[rev-vdW-DF2] SiN(CH3)2 adsorbed on the Si-terminated HfSi(210) surface (b < c < a): shortest bond from adsorbate N to surface Hf = 2.28 Å, shortest bond from adsorbate Si to surface Si = 2.40 Å, shortest bond from adsorbate Si to surface Hf = 2.72 Å, C-N bond length within the adsorbate = 1.48 Å, N-Si bond length within the adsorbate = 1.89 Å
[RPBE//r²SCAN+rVV10] clean Si(001)-2x1 with its in-plane lattice constant changed by +1.5%, neutral Sn atom on Si's site, 2.44 nm² cell (remark: r2SCAN+rVV10 missed its lab check; includes a rearrangement of the surface): segregation energy from the ninth atomic layer to the third atomic layer (under a dimer row) (negative if favourable) = -0.11 eV
[RPBE//rev-vdW-DF2] conversion of surface-bound SiHOC(CH3)(CHC(CH3)(O)) to surface-bound SiOC(CH3)(CHC(CH3)(O)) plus one H adatom on the silicon-terminated (011) face of MnP-type RhSi (b the shortest axis, c the longest): activation barrier from the adsorbed reactant = 0.71 eV
[RPBE//rev-vdW-DF2] the reaction HCOOH* → COOH* + H* on Ru(10-11) (remark: not checked against measurements): reaction energy (each species adsorbed separately) = -0.85 eV
[DD-RSH-CAM] zinc-blende GaSb (F-43m), titanium atom occupying a gallium lattice site (TiGa) (remark: this method missed its lab check): highest stable charge = 0.00 e, lowest stable charge = -1 e
[r²SCAN] interstitial O in amorphous In-Ga-Zn oxide (In:Ga:Zn = 2:3:1), at a site where it rests at charge 0 as a peroxide ion, with O bonded to In at 2.10 Å, In at 2.13 Å, and O bonded to Ga at 1.91 Å, In at 2.33 Å, Fermi level at the conduction band minimum, against ½O2 (remark: a learned potential made the glass; not checked against measurements, and a related check on crystals missed; one site in one model): formation energy (charge 0) = 0.93 eV, formation energy (charge -2) = -0.91 eV
[r²SCAN] interstitial H in amorphous InGaZnO4 (cooled at 3 K/ps), charge -1, with H bonded to In at 1.90 Å, Zn at 1.92 Å, and 2.67 Å from the nearest O (remark: a learned potential made the glass; this method's wavenumbers just missed their lab check): highest harmonic wavenumber of H = 1246 cm-1, Bader charge of H = -0.46 e
[transition-state theory on HSE06-D3(BJ)//r²SCAN+rVV10] a-Ta2O5 slab with 4.7 surface OH per nm², MoCl5 adsorbed, 1.27 nm² cell (remark: not checked against measurements; includes a surface proton's move; one patch of a glass that a learned potential made; the slab has a lower form): Arrhenius activation energy of molecular desorption (250 °C) = 2.69 eV, log10 of the rate constant of molecular desorption in s⁻¹ (150 °C) = -13.9, log10 of the rate constant of molecular desorption in s⁻¹ (250 °C) = -7.8, log10 of the rate constant of molecular desorption in s⁻¹ (350 °C) = -3.6, log10 of the rate constant of molecular desorption in s⁻¹ (450 °C) = -0.7
[r²SCAN+rVV10] clean Cu(111) surface, reaction HfCp(NMe2)3 → C11H22HfN3* + H* (by C-H scission; HfCp(NMe2)3 = (cyclopentadienyl)tris(dimethylamido)hafnium) at a full inhibitor layer of hexafluoroacetylacetone (enol) (bound by Hhfac → C5HO2F6* + ½ H2; 2.7 per nm²), less one molecule per cell,, 1.48 nm² cell (remark: an unconfirmed saddle; the inhibitors move aside, over an unknown barrier): reacting C-H distance at the transition state = 1.70 Å, reacting H-Cu distance at the transition state = 1.81 Å, reacting C-Cu distance at the transition state = 2.82 Å
[harmonic transition-state theory on r²SCAN+rVV10//rev-vdW-DF2] dissociation of Al(Me-amd)Cl2* to Al(Me-amd)Cl* and Cl* on Al/Sc-terminated Al3Sc(111), Me-amd: N,N'-dimethylacetamidinate (remark: the same calculation in rev-vdW-DF2 missed its lab check on barriers; an earlier saddle may be higher): log10 of the backward rate constant in s⁻¹ (300 °C, per site at unit coverages) = 8.6, log10 of the reaction probability per collision from the gas (300 °C) = 0.0
[CCSD(T) with measured sublimation enthalpies and rev-vdW-DF2's formation energy of the solid] reaction 3 RhCl(PF3)2(g) + 11/2 SiH3CH3(g) → Rh3Si4(s) + 6 PF3(g) + 3/2 SiCl2(g) + 33/4 H2(g) + 11/2 CH3(g): reaction enthalpy at 298 K = 4.49 eV
[detailed balance with unit sticking on r²SCAN+rVV10//rev-vdW-DF2] MoOI adsorbed on Si-terminated hexagonal MoSi2(10-11) (remark: the same calculation in rev-vdW-DF2 missed its lab check on binding energies): log10 of the desorption rate constant in s⁻¹ (200 °C) = -39.2, log10 of the desorption rate constant in s⁻¹ (300 °C) = -29.0, log10 of the desorption rate constant in s⁻¹ (400 °C) = -21.9
[CCSD(T)//ωB97X-D3(BJ)] gas-phase dissociative ionization e⁻ + GeH2(NMe2) → GeH(NMe2) + H⁺ + 2 e⁻ (remark: not checked against measurements): thermochemical threshold energy at 0 K = 15.25 eV
[PBEsol on r²SCAN geometries] TaSi2 (P6222), nickel atom occupying a tantalum lattice site (NiTa) (remark: not checked against measurements): solution energy (against bulk Ni and bulk Ta) = 2.17 eV
[TASK on r²SCAN geometries] N-doped Si3Ge (P-4m2, 2.08% of Si sites substituted, 7.5×10²⁰ cm⁻³), ordered alloy, periodic array of neutral dopants, site beside 4 Si, at the undoped r2SCAN lattice, site symmetry m, no spin-orbit coupling (remark: not checked against measurements): shift on doping of the lowest level into which the valence band edge splits (majority spin) = -0.158 eV, spectral weight of the lowest level into which the valence band edge splits (majority spin) = 12 %, shift on doping of the second-lowest level into which the valence band edge splits (majority spin) = -0.104 eV, spectral weight of the second-lowest level into which the valence band edge splits (majority spin) = 45 %, shift on doping of the third-lowest level into which the valence band edge splits (majority spin) = 0.129 eV, spectral weight of the third-lowest level into which the valence band edge splits (majority spin) = 31 %
[PBEsol on rescaled r²SCAN geometries] added chlorine atom in amorphous Ti42Si8N50, in one cell, at the highest saddle of the easiest endless path, with nearby atoms Si 2.16, Ti 2.23, Si 2.37, Ti 2.43, Ti 2.54 Å away, without zero-point energy (remark: not checked against measurements; a site's energy may be too low, if the glass itself settled; a most stable site has a host atom moved to another place, and a lower one may have been missed; for H in metallic glasses such barriers are mostly above the measured ones; a learned potential made the glass): activation energy of diffusion = 3.90 eV
[r²SCAN+rVV10] Hf(OEt)4 adsorbed on TiN(111), with a full layer of O in the places of the next N, coverage 0.68 per nm², intact (remark: not checked against measurements; an idealized termination; counts from the monomer, though the vapour can be largely dimers; at best metastable, as a reacted form is lower in r2SCAN+rVV10; a bond of the surface opens): adsorption energy (negative if bound) = -1.97 eV
[B2GP-PLYP-D3(BJ)//ωB97X-D3(BJ)] gas-phase electron-impact dissociative ionization Ga(GeH3)Cl2 + e⁻ → Cl⁺ + Ga(GeH3)Cl + 2e⁻ (remark: not checked against measurements): thermochemical threshold energy at 0 K = 17.11 eV
[r²SCAN] amorphous In-Ga oxide (In:Ga = 3:1), Ga atom (bonded to 4 O; 2.84 Å from the defect) at an O vacancy holding two H (charge +2; as one H on metal and a hydroxyl; the missing O was bonded to 1 In and 2 Ga; nearest metals In at 1.8 Å, Ga at 1.8 Å, Ga at 2.7 Å, Ga at 2.9 Å and Ga at 3.5 Å) (remark: not checked against measurements; a learned potential made the glass; without the cell's charged background, about 0.2 eV higher per unit of positive charge; with the core hole its sign may differ): initial-state Ga 1s binding-energy shift (relative to its element's mean in the defect-free film) = 0.06 eV, initial-state Ga 1s binding-energy shift (relative to the same atom without the defect) = 0.28 eV
[PBE0-D3(BJ)] gaseous Ca(mmp)2, mmp: 1-methoxy-2-methyl-2-propoxo: dipole moment = 3.33 D, HOMO energy = -5.88 eV, theoretical HOMO-LUMO gap = 5.43 eV, zero-point energy = 829.3 kJ/mol, standard entropy at 298 K = 602 J/(mol K), harmonic wavenumber of the strongest infrared band = 1142 cm-1
[harmonic transition-state theory on rev-vdW-DF2] decomposition of adsorbed CH3C(C)NC to adsorbed CH3CC and adsorbed CN on Al/Co-terminated CoAl(110) (remark: this method missed its lab check on barriers; the program warned about an electronic state): log10 of the forward rate constant in s⁻¹ (200 °C) = 4.5, log10 of the forward rate constant in s⁻¹ (300 °C) = 5.9, log10 of the forward rate constant in s⁻¹ (400 °C) = 7.0
[harmonic transition-state theory on optB88-vdW//rev-vdW-DF2] the reaction BBB* → B2* + B* on Si-terminated IrSi(011) (axes b < a < c) (remark: the same calculation in rev-vdW-DF2 missed its lab check on barriers; the saddle has no imaginary mode on a rigid slab): log10 of the forward rate constant in s⁻¹ (200 °C) = 5.2, log10 of the forward rate constant in s⁻¹ (300 °C) = 6.5, log10 of the forward rate constant in s⁻¹ (400 °C) = 7.4, log10 of the backward rate constant in s⁻¹ (300 °C, per site at unit coverages) = 9.2
[RPBE] symmetrical tilt grain boundary (11-25)[1-100] in hcp hafnium (remark: not checked against measurements; a lower structure may exist; may depend on the cell's size): work of separation = 2.92 J/m²
[detailed balance with unit sticking on RPBE//rev-vdW-DF2] MoI4 adspecies on the Si termination of Mo3Si(110) (remark: the same calculation in rev-vdW-DF2 missed its lab check on binding energies): log10 of the desorption rate constant in s⁻¹ (200 °C) = -2.1, log10 of the desorption rate constant in s⁻¹ (300 °C) = 1.5, log10 of the desorption rate constant in s⁻¹ (400 °C) = 4.0
[r²SCAN] amorphous In-Zn oxide (In:Zn = 1:5), Zn atom (bonded to 4 O; 2.98 Å from the defect) at interstitial H (charge +1; as a hydroxyl; nearest metals Zn at 2.5 Å, Zn at 2.5 Å, Zn at 2.6 Å, Zn at 2.7 Å and Zn at 2.8 Å) (remark: not checked against measurements; a learned potential made the glass; includes a lasting rearrangement of the glass; without the cell's charged background, about 0.2 eV higher per unit of positive charge; with the core hole its sign may differ): initial-state Zn 1s binding-energy shift (relative to its element's mean in the defect-free film) = -0.24 eV, initial-state Zn 1s binding-energy shift (relative to the same atom without the defect) = 0.03 eV
[r²SCAN with HSE06 band edges] zinc-blende AlAs, silver atom occupying an aluminum lattice site (AgAl), in the growth that favours it most, with chemical potentials relative to the elements of 0 eV for Ag and -1.25 eV for Al (remark: not checked against measurements): formation energy with Fermi level at valence band top (charge 0) = 1.93 eV, formation energy with Fermi level at valence band top (charge -2) = 4.01 eV
[ωB97M-V/SMD//B3LYP-D4] the first intermediate in the aqueous cleavage of the Si-N bond of Si(NHSiH3)(OSiH3)(OH)-NHSiH3 (a cluster model of silicon oxynitride) by water, 3 further explicit waters, in pure water, associative path; at this point: adduct: Si-N Wiberg bond order (bond to the leaving group) = 0.64, intrinsic atomic orbital charge on the central Si = 1.77 e, intrinsic atomic orbital charge on the leaving N = -1.13 e
[r²SCAN+rVV10] amino-functionalized (001) facet of monoclinic-phase HfO2, carrying 3.8 NH2 bridges and 3.8 OH bridges per nm², C atom (bonded to H and 2 C; one of 5 alike) of intact adsorbed aniline, coverage 0.95 per nm² (remark: the surface is metastable, as it has a lower form): bond length C-H = 1.08 Å, bond length C-C = 1.39 Å, height above the adsorbate-free surface's top heavy atom = 2.3 Å
[vdW-DF2] SiF2 adsorbed on bare CoSi2(111), ending in a Si-Co-Si trilayer, coverage 0.91 per nm², intact: shortest bond from adsorbate Si to surface Co = 2.22 Å
[optB86b-vdW on r²SCAN geometries] Mo2C (Pbcn), copper at an interstitial site (Cu_i) (remark: not checked against measurements): solution energy (against bulk Cu) = 3.77 eV
[r²SCAN] amorphous In-Ga-Zn oxide (In:Ga:Zn = 1:3:6), Zn atom (bonded to 4 O; 3.32 Å from the defect) at an O vacancy (charge +2; the missing O was bonded to 2 In, 1 Ga and 1 Zn; nearest metals In at 2.0 Å, Zn at 2.2 Å, Ga at 2.3 Å, In at 2.7 Å and Zn at 3.3 Å) (remark: not checked against measurements; a learned potential made the glass; includes a lasting rearrangement of the glass; without the cell's charged background, about 0.2 eV higher per unit of positive charge; with the core hole its sign may differ): initial-state Zn 1s binding-energy shift (relative to its element's mean in the defect-free film) = 0.03 eV, initial-state Zn 1s binding-energy shift (relative to the same atom without the defect) = 0.09 eV
[PBE0-D3(BJ)] the gas-phase reaction TeEt2 + H2O → TeEt(OH) + C2H6 (remark: not checked against measurements): reaction enthalpy at 298 K = 25.7 kJ/mol, reaction entropy at 298 K and 1 bar = 11 J/(mol K)